First-principles data

At the B3LYP-D4/C-PCM with 12 explicit outer waters level, aqueous [FeCl2(OH)(H2O)2] (trigonal bipyramidal, sextet) shows an average iron–chlorine bond length of 2.303 Å, a mean Fe–OH bond distance of 1.877 Å, a mean Fe–O(water) bond distance of 2.074 Å, a nHB donated to outer-shell waters of 5 and a number of solute–outer water hydrogen bonds with the solute as acceptor of 2.